DFT results

1. PdNi2ZnCd2 in I4mm: GGA-PBEsol enthalpy of formation -0.2 eV/atom
2. Ta₄Nb₃ in No. 166: SCAN enthalpy of formation 0.0 eV/atom
3. RbTaOI₄ in No. 5: rVV10 enthalpy of formation -1.6 eV/atom
4. TaIr₃ in No. 194: r²SCAN enthalpy of formation -0.7 eV/atom
5. Ti₄InAl in No. 187: WC (remark: doubtful: it includes the strain energy of another functional's geometry) enthalpy of formation -0.2 eV/atom
6. As4Te3 in R-3m: GGA-PBEsol enthalpy of formation 0.0 eV/atom
7. Sc₆Ir₃NiPd₂ in No. 65: GGA-PBEsol enthalpy of formation -0.9 eV/atom
8. Cd₃ZnO₄ in No. 65: MACE-MPA-0 (machine-learned potential) enthalpy of formation -1.2 eV/atom
9. In₄NPSbAs in No. 82: GGA-PBEsol enthalpy of formation 0.0 eV/atom
10. WMoPt2 in Cmmm: r²SCAN enthalpy of formation -0.2 eV/atom
11. LaAu₄In in No. 216: HSE enthalpy of formation -0.5 eV/atom
12. ScAuF₄ in No. 123: WC enthalpy of formation -2.5 eV/atom
13. KNaSnPbBr6 in R3: PET-OMat-S (machine-learned potential) enthalpy of formation -1.3 eV/atom
14. MgVPO₂F₈ in No. 8: optB88-vdW (remark: doubtful: it includes the strain energy of another functional's geometry) enthalpy of formation -2.8 eV/atom
15. Y₂W₂O₉ in No. 2: r²SCAN (remark: doubtful: it includes the strain energy of another functional's geometry) enthalpy of formation -3.0 eV/atom
16. V2Au in C2/m: PET-OMat-S (machine-learned potential) enthalpy of formation 0.0 eV/atom
17. NaCa₂SbO in No. 123: PBEsol+D3(BJ) (remark: doubtful: it includes the strain energy of another functional's geometry) enthalpy of formation -1.8 eV/atom
18. Ca₂SnSb₂ in No. 71: r²SCAN+SOC enthalpy of formation -0.8 eV/atom
19. NaYRuH₆ in No. 216: LDA (remark: doubtful: it includes the strain energy of another functional's geometry) enthalpy of formation -0.7 eV/atom
20. ZnAlSbS in No. 160: r²SCAN enthalpy of formation -0.5 eV/atom
21. Cu₃ZnN in No. 221: GGA-PBEsol enthalpy of formation 0.3 eV/atom
22. Ti₅Ru₄Al in No. 123: GGA-PBEsol enthalpy of formation -0.7 eV/atom
23. Nb4Al3 in P6/mmm: LDA enthalpy of formation -0.3 eV/atom
24. Ag₃TiF₇ in No. 160: rev-vdW-DF2 (remark: doubtful: it includes the strain energy of another functional's geometry) enthalpy of formation -2.1 eV/atom